{"formula": "Ca2ScBiO6", "sg": "P21/c, #14", "case": "(010) face, t_film = 5.8 Å", "xc": "r2SCAN", "E_surf [J m-2]": 1.29}
{"formula": "Pb2CN2Cl2", "sg": "C2/m, #12", "xc": "PET-OMAD-S (machine-learned potential)", "mean atomic volume [Å³ per atom]": 20.9}
{"formula": "Sn2ZnO3", "sg": "Pmn21, #31", "xc": "r2SCAN+rVV10", "lattice parameter a [angstrom]": 3.314, "b lattice parameter [angstrom]": 4.681, "cell length c [angstrom]": 14.04}
{"formula": "RbLiRuF6", "sg": "P312", "case": "(11-20) surface, 10.6 Å film", "xc": "HSE06", "largest on-site spin moment [Bohr magnetons]": 2.145}
{"formula": "Sr2FeNbO6", "sg": "P21/c, #14", "case": "neutral Sr-site vacancy (VSr), calculated in a cell of 40 atoms", "xc": "HSE12", "remark": "not the ground state; doubtful", "theoretical largest E_g near the Fermi energy [eV]": 2.164, "M_tot per cell [Bohr magnetons]": 18, "largest on-site spin moment [Bohr magnetons]": 4.071, "experiment": "undoped Sr2FeNbO6 (cubic double perovskite, Fm-3m): band gap 2.06 eV"}
{"formula": "Mg2Cd4SSe5", "sg": "Pm", "case": "Te substituting for Se (site 1 of 5), 1 in 10", "xc": "r2SCAN+D3(BJ)", "remark": "doubtful: it includes the strain energy of another functional's geometry", "substitution energy E_sub [eV]": 0.72}
{"formula": "Pb3SSe2", "sg": "P21/m, #11", "case": "(010) face, t_film = 8.5 Å", "xc": "HSE06", "IP [eV]": 5.00}
{"formula": "Sr3LaMgIn3", "sg": "R3m, #160", "xc": "mBEEF", "density of states N(E) averaged over approximately E_F ± 0.4 eV [states/eV per atom]": 0.636}